{"compound": "Ca₂ZnSn₂", "space_group": "C2/m", "method": "DFT (r2SCAN)", "shortest Zn–Sn bond length [angstrom]": 2.71, "shortest Ca–Sn bond length [angstrom]": 3.26}